r2SCAN on HSE06 geometries gives a W atom occupying a Ti lattice site in rutile (titanium(IV) oxide) (charge +1, spin 1/2, about D2h symmetry, nucleus: Ti with 6 O at 1.94 to 2.00 Å, 3.6 Å from the atom with the most spin, mean of 4 alike) (remark: hardly checked against measurements for such a metal; in a test radical the isotropic part was over 25% off the all-electron value) an isotropic part of the ⁴⁷Ti hyperfine tensor of -4.29 MHz and a dipolar hyperfine constant T for ⁴⁷Ti (A∥ = a<sub>iso</sub> + 2T) of -0.58 MHz.